Crystal; Space group; System; Theory; Remark; Result
NbWS4; C2/m; -; BEEF-vdW; -; volume per atom 20.1 A^3/atom
cubic ZnPd2Cu; Fm-3m; on the lattice of MgPd2Cu; MACE-MPA-0 (machine-learned potential); without LO-TO splitting; maximum zone-center phonon frequency (no LO-TO splitting) 162 1/cm
tetragonal BeZnSn2As4; I-4; -; MACE-MPA-0 (machine-learned potential); -; B_0 63 GPa
trigonal ordered Ga0.75Al0.25N; P3m1; -; DFT-LDA; -; volume per atom 10.9 A^3/atom